With ωB97X-D3(BJ), we obtain for the formation of CH3Si(CH3)2SiCl2CH3 from Si(CH3)4 and SiCl2 via gas-phase insertion a Hirshfeld charge on the less positive Si at the reaction site in the product of 0.27 e and a Hirshfeld charge on the more positive Si at the reaction site in the product of 0.28 e.